First-principles data

Task: estimate the rev-vdW-DF2 result for RhCl(PF3)2 adsorbed on Rh(111) precovered with 5.1 C2H5 per nm² (1.57 nm² cell).
Answer: net Bader charge on the adsorbate -0.46 e, work function change on adsorption 0.51 eV and highest harmonic wavenumber of the adsorbate 815 cm-1

Q: What does LAK with a full core hole on r2SCAN geometries give for the O atom (of those within 4 Å) whose 1s level changes most at an O vacancy (charge +2) in am-InGaZnO4 (remark: such values missed their lab check; a learned potential made the glass; some sites include a lasting rearrangement of the glass)?
A: The shift of the onset of the O K-edge absorption (relative to the same atom without the defect, mean over the 3 sites where it's bonded to 2 Ga and 2 Zn) is -0.34 eV, the shift of the onset of the O K-edge absorption (relative to the same atom without the defect, mean over the 4 sites where it's bonded to 2 In and 1 Ga) is -0.39 eV, the shift of the onset of the O K-edge absorption (relative to the same atom without the defect, mean over the 9 sites where it's bonded to 2 In, 1 Ga and 1 Zn) is 0.00 eV, the shift of the onset of the O K-edge absorption (relative to the same atom without the defect, mean over the 6 sites where it's bonded to 3 In and 1 Ga) is 0.01 eV, the shift of the onset of the O K-edge absorption (relative to the same atom without the defect, mean over the 4 sites where it's bonded to 3 In and 1 Zn) is -0.26 eV and the shift of the onset of the O K-edge absorption (relative to the same atom without the defect, mean over the 6 sites where it's bonded to 1 In and 2 Ga) is 0.17 eV.

Task: estimate the PBEsol ΔSCF on r2SCAN+rVV10 geometries result for a surface N atom (bonded to 3 Si; 2.9 Å below the surface's top heavy atom; one of 12 alike) of Si3N4(0001) (β phase, NH2: 6.0 nm⁻², NH: 6.0 nm⁻²) (remark: its lab check passed, but had no case like this).
Answer: core-level N 1s binding energy (from the vacuum level, calibrated to one measured line) 400.77 eV

Q: What does r2SCAN ΔSCF on r2SCAN+rVV10 geometries give for an O atom (bonded to H and O, and to Ir of the surface) of intact adsorbed H2O2 on pristine Ir(111) (θ = 0.98 nm⁻²) (remark: not checked against measurements; at best metastable, as a reacted form is lower)?
A: The core-level O 1s binding-energy shift (relative to O bonded to H and O in gaseous H2O2, after adding the adsorbate-free surface's work function) is -2.16 eV, the initial-state part of the O 1s shift (relative to O bonded to H and O in gaseous H2O2, after adding the adsorbate-free surface's work function) is 2.30 eV and the final-state (screening) part of the O 1s shift (relative to O bonded to H and O in gaseous H2O2, after adding the adsorbate-free surface's work function) is -4.46 eV.

Q: What does transition-state theory with Eckart tunneling on ωB97M-V//ωB97X-D3(BJ) give for the gas-phase addition pathway from WOF4 + SiH4 to WH(SiH3O)F4 (remark: not checked against measurements; may be far slower at low pressure)?
A: The log10 of the rate constant in cm³ molecule⁻¹ s⁻¹ (100 °C, high-pressure limit) is -28.4, the log10 of the rate constant in cm³ molecule⁻¹ s⁻¹ (200 °C, high-pressure limit) is -25.1, the log10 of the rate constant in cm³ molecule⁻¹ s⁻¹ (300 °C, high-pressure limit) is -22.9 and the log10 of the rate constant in cm³ molecule⁻¹ s⁻¹ (400 °C, high-pressure limit) is -21.4.

Task: estimate the RPBE//rev-vdW-DF2 result for Hf(N(CH3)2)2(ad) → Hf(N(CH3)2)(ad) + N(CH3)2(ad) on HfN(100) (Hf/N-terminated) (remark: the program warned about an electronic state).
Answer: activation barrier from the adsorbed reactant 1.49 eV

Q: What does ωB97M-V//ωB97X-D3(BJ) give for the gas-phase dissociation RuCpCl(CO)2 → RuCp(CO)2 + Cl (remark: not checked against measurements)?
A: The bond dissociation energy at 0 K is 3.38 eV.

Q: What does ωB97M-V//ωB97X-D3(BJ) give for the Ru(CO)3 + N2⁺ product channel in the gas-phase dissociation of Ru(CO)3(N2)⁺ (remark: not checked against measurements; unsure, as CCSD(T) disagrees)?
A: The dissociation energy at 0 K is 9.75 eV.

Task: estimate the LAK on r2SCAN geometries result for an O atom (bonded to 2 In and 1 Ga; 2.43 Å from the defect) at an O vacancy holding one H (charge -1; as H on metal; the missing O was bonded to 2 In, 1 Ga and 1 Zn; nearest metals Zn at 1.9 Å, Ga at 2.0 Å, In at 2.1 Å, In at 2.4 Å and Ga at 3.4 Å) in amorphous multicomponent oxide with In, Ga and Zn cations in a mole ratio of 3:1:2 (remark: such values missed their lab check; a learned potential made the glass; it may ionize in a larger cell; metals trap two of the electrons, and in HSE06 such forms are almost never as stable as charge +1).
Answer: quadrupole coupling C_Q of ¹⁷O 4.89 MHz

Q: What does transition-state theory on optB88-vdW//r2SCAN+rVV10 (no better than guessing on published processes) give for the initial uptake of dichlorobis(cyclopentadienyl)hafnium after the inhibitor acetylacetone (enol) (100 Pa; a full layer wherever it stays) on pristine W(110) compared to a-SiO2 with a surface OH density of 4.1 per nm² (precursor partial pressure 10 Pa) (remark: r2SCAN+rVV10 missed its lab check on sticking probabilities; first steps on ideal surfaces, not a film's selectivity; one patch of a glass that a learned potential made; the limits are for a further step that takes 1 s or no time; the reference surface relaxed to a lower form; the slab has a lower form; this approach missed its lab check on selectivity; uptake on SiO2 may be too low; uptake on W(110) may be too high)?
A: The lower limit of log10 of the uptake rate on W(110) over that on SiO2 (150 °C) is -17.6, the lower limit of log10 of the uptake rate on W(110) over that on SiO2 (250 °C) is -15.7, the lower limit of log10 of the uptake rate on W(110) over that on SiO2 (350 °C) is -15.0, the upper limit of log10 of the uptake rate on W(110) over that on SiO2 (150 °C) is -3.7, the upper limit of log10 of the uptake rate on W(110) over that on SiO2 (250 °C) is -2.8 and the upper limit of log10 of the uptake rate on W(110) over that on SiO2 (350 °C) is -2.1.

Task: estimate the binary-encounter-Bethe (BEB) theory on Hartree-Fock orbitals with an ωB97M-V threshold result for gaseous SiH3(iPr-amd) (name: (N,N'-diisopropylacetamidinato)silane) (remark: not checked against measurements).
Answer: electron-impact ionization rate coefficient (Maxwellian electrons, kT = 2 eV) 6.5e-16 m³/s, electron-impact ionization rate coefficient (Maxwellian electrons, kT = 3 eV) 4.9e-15 m³/s, electron-impact ionization rate coefficient (Maxwellian electrons, kT = 5 eV) 3.3e-14 m³/s and electron-impact ionization rate coefficient (Maxwellian electrons, kT = 10 eV) 1.8e-13 m³/s

Q: What does r2SCAN give for an O atom (bonded to 1 Ga and 3 Zn; 2.52 Å from the defect) at interstitial H (charge -1; as a hydroxyl; nearest metals Zn at 2.4 Å, Zn at 2.4 Å, Zn at 2.4 Å, Ga at 2.9 Å and Zn at 2.9 Å) in amorphous gallium zinc oxide with an atomic Ga:Zn ratio of 1:5 (remark: not checked against measurements; a learned potential made the glass; metals trap two of the electrons, and in HSE06 such forms are almost never as stable as charge +1; without the cell's charged background, about 0.2 eV higher per unit of positive charge; with the core hole its sign may differ)?
A: The initial-state O 1s binding-energy shift (relative to its element's mean in the defect-free film) is 0.16 eV and the initial-state O 1s binding-energy shift (relative to the same atom without the defect) is 0.12 eV.

Task: estimate the RPBE//rev-vdW-DF2 result for the reaction SiI* → I* + Si* on Mo(321) (remark: not checked against measurements).
Answer: reaction energy (each species adsorbed separately) -1.92 eV

Q: What does a mean-field microkinetic model on optB88-vdW//rev-vdW-DF2 (worse than guessing on published processes) give for thermal ALD of Al3Sc on Al/Sc-terminated Al3Sc(111) from ScCp2Cl, then AlH(CH3)2 (doses: 10 Pa for 2 s then 100 Pa for 10 s, with 5 s purges) (remark: this model missed its lab check; the model has no sink for the precursor's carbon, so any that stays limits growth; no growth of Al3Sc, with solid Al4C3 favoured; that may be false, as this functional puts deposition too far uphill; the co-reactant alone keeps depositing its own metal; not yet steady)?
A: The net Al growth per cycle (100 °C) is 0.63 atoms/nm² and the net Sc growth per cycle (100 °C) is 0.00 atoms/nm².

Task: estimate the r2SCAN+rVV10 result for the reaction [C4H10O3P]* + Ru(tmm)(CO)3 → [C4H10O3P]Ru(tmm)(CO)2* + CO (Ru(tmm)(CO)3 = tricarbonyl(trimethylenemethane)ruthenium) at a full inhibitor layer of butylphosphonic acid (bound by BuPO3H2 → PC4H10O3* + ½ H2; 5.6 per nm²), less one molecule per cell, on clean (100) surface of TiN (slab cell with a surface area of 1.78 nm²) (remark: not checked against measurements; from a constrained structure, not a true saddle).
Answer: transition-state energy (relative to the separated reactants) 3.49 eV and activation barrier (from the adsorbed state) 4.02 eV

Q: What does ωB97M-V//ωB97X-D3(BJ) give for the gas-phase dissociative ionization e⁻ + RhCp(thf) → Rh(thf)⁺ + Cp + 2 e⁻ (thf: tetrahydrofuran) (remark: not checked against measurements)?
A: The thermochemical threshold energy at 0 K is 9.16 eV.

Q: What does r2SCAN+rVV10 give for a free-standing (101) slab of monoclinic (P21/c) HfO2 with 8 cation layers (zero adsorbate coverage) (remark: this method missed its lab check)?
A: The change from the bulk in the spacing between cation layers 1 and 2 (counted from the surface, mean of both faces) is -27.4 %, the change from the bulk in the spacing between cation layers 2 and 3 (counted from the surface, mean of both faces) is 18.1 %, the change from the bulk in the spacing between cation layers 3 and 4 (counted from the surface, mean of both faces) is -3.9 % and the change from the bulk in the spacing between cation layers 4 and 5 (counted from the surface, mean of both faces) is 3.4 %.

Task: estimate the ωB97M-V/C-PCM//B3LYP-D4 with no outer waters result for the aqueous conversion of [Ti(OH)4(H2O)2] and C2H4O2 into [Ti(C2H3O2)(OH)3(H2O)] with elimination of 2 H2O (ligand, in any protonation state: acetate) (remark: not checked against measurements, and ωB97M-V/SMD's mean absolute error on binding constants is 8.1 log units).
Answer: log10 of the equilibrium constant at 25 °C 6.3

Task: estimate the CCSD(T)//ωB97X-D3(BJ) result for the gas-phase DEA reaction GeH2(OH2) + e⁻ → GeH(OH2) + H⁻ (remark: not checked against measurements).
Answer: thermochemical threshold energy at 0 K 2.28 eV

Task: estimate the harmonic transition-state theory on rev-vdW-DF2 result for the splitting of adsorbed C2H5 into adsorbed C2H4 and one hydrogen adatom on the silicon-terminated (210) face of TiSi (axis lengths b < c < a) (remark: this method missed its lab check on barriers).
Answer: log10 of the forward rate constant in s⁻¹ (200 °C) 7.7, log10 of the forward rate constant in s⁻¹ (300 °C) 8.7, log10 of the forward rate constant in s⁻¹ (400 °C) 9.4 and log10 of the backward rate constant in s⁻¹ (300 °C, per site at unit coverages) 10.4

Q: What does a mean-field microkinetic model on r2SCAN+rVV10//rev-vdW-DF2 (worse than guessing on published processes) give for thermal atomic layer deposition of CoSi2 on the silicon-terminated (111) surface of CoSi2 from Co(TMEDA)Cl2 followed by SiH3Cl (doses: 10 Pa for 2 s then 100 Pa for 10 s, with 5 s purges, tmeda: tetramethylethylenediamine) (remark: this model missed its lab check; growth from the precursor alone may be false; the precursor already loosens a ligand as it lands; the model has no sink for the precursor's carbon, so any that stays limits growth; some by-products' volatility is assumed; saturation is unsure, as dense layers rebuild the surface; self-limited growth)?
A: The net Co growth per cycle (300 °C) is 1.4 atoms/nm² and the net Si growth per cycle (300 °C) is 2.9 atoms/nm².

Q: What does rev-vdW-DF2 give for the elementary step Al(N(CH3)2)3* + TaF5* → Al(N(CH3)2)3F* + TaF4* over Al3Ta(110) with Al termination (remark: this method puts whole depositions too far uphill)?
A: The reaction energy (each species adsorbed separately) is -0.02 eV.

Q: What does optB88-vdW//r2SCAN+rVV10 give for the reaction O-H* + Ru(cymene)(chd) → O-Ru(cymene)(chd·H)* (Ru(cymene)(chd) = (1,3-cyclohexadiene)(p-cymene)ruthenium) at a full inhibitor layer of bis(dimethylamino)dimethylsilane (bound by SiMe2(NMe2)2 + H* → SiC4H12N* + C2H7N; 2.1 per nm²) on amorphous SiO2 surface bearing 4.1 OH groups per nm² (slab cell with a surface area of 1.45 nm²) (remark: not checked against measurements; one patch of a glass that a learned potential made; the slab has a lower form)?
A: The reaction energy (from the separated reactants to the adsorbed products) is 0.33 eV.

Task: estimate the r2SCAN result for F_O in amorphous In-Ga-Zn-O (In:Ga:Zn = 2:3:1) (fluorine incorporated as fluoride, bridging gallium (1.90 Å) and indium (2.33 Å), defect charge +1) (remark: a learned potential made the glass).
Answer: highest harmonic wavenumber of the defect's atoms, with the host held 409 cm-1 and Bader charge of that F -0.80 e